DFT results

PBEsol on rescaled r2SCAN geometries run on Cu2Al3 [P-3m1, #164], self-supporting film (orientation (11-20), thickness 0.41 nm), 2-layer slab finished: N(E_F) = 0.325 states/(eV atom)